Calculated properties

La8SiSb5Bi2 in I-42d, dopants on mutually distant sites; r2SCAN meta-GGA; closest separation of the Si atom pair 8.021 Å
Al16P10SiAs5 in P1, dopant pair: middle; r2SCAN meta-GGA; closest separation of the Si atom pair 6.697 Å
Cr16Si2Al9 in Fmm2, dopants on mutually distant sites; r2SCAN meta-GGA; closest separation of the Si atom pair 4.207 Å
YSc6InSiN7 in P1, dopants on mutually distant sites; r2SCAN meta-GGA; closest separation of the Si atom pair 5.622 Å
Ni7SiAl8 in Fd-3m, dopants on mutually distant sites; r2SCAN meta-GGA; closest separation of the Si atom pair 5.002 Å